cesium orthophosphate (space group Imm2); DFT (r2SCAN); electronic permittivity: 2.71; lowest optical vibration at Γ: 46 cm⁻¹; highest vibration at Γ, with the longitudinal shift: 1042 cm⁻¹
thallium monofluoride (space group Pmmn); DD-r2SCANH with spin-orbit coupling; computed band gap: 3.19 eV
YGaGeO5 (space group Pbam); an optimally tuned hybrid (PBE-based); tuned share of exact exchange at short range: 28.2 %; spread of the Wannier function that it's tuned on: 0.91 Å²
rubidium calcium hydride (space group Pm-3m); evGW0 from r2SCAN; least direct gap by evGW0: 6.66 eV